Computed values

Task: estimate the r²SCAN+rVV10 result for amorphous Si86Ca14 oxynitride with 59% N (remark: a learned potential made the glass).
Answer: mean Born charge (Ca) 2.45 e, mean Born charge (N) -2.27 e, mean Born charge (O) -1.93 e and mean Born charge (Si) 3.16 e

Q: What does r²SCAN+rVV10 give for non-crystalline Ge0.47As0.16Se0.37 (remark: a learned potential made the glass)?
A: The mean Born charge (As) is -0.62 e, the mean Born charge (Ge) is 1.73 e and the mean Born charge (Se) is -1.98 e.